Calculated properties

monoclinic ZrHfGe₂ (Pm) was studied in rev-vdW-DF2 (remark: doubtful: it includes the strain energy of another functional's geometry), where its energy of mixing ΔE_mix (reference states: ZrGe and HfGe, both in space group Cmcm) equals -0.018 meV per atom.